DFT results

PET-OMat-S (machine-learned potential) run on hcp cadmium, (0001)-oriented surface, t_film = 15.9 Å finished: surface energy per unit area = 0.27 J m-2 [lab value: Cd (phase not stated): mean surface energy 0.67 J/m² (573 K)]
PET-OMAD-S (machine-learned potential) run on LiBC5 in Amm2, (010)-oriented surface, t_film = 7.6 Å finished: surface energy per unit area = 3.58 J m-2
PBE run on tetragonal zirconium oxysulfide, (100)-oriented surface, t_film = 14.4 Å finished: surface energy per unit area = 0.71 J m-2
r2SCAN run on scandium tantalate (ScTaO4) in P-1, (010)-oriented surface, t_film = 5.1 Å finished: surface energy per unit area = 2.05 J m-2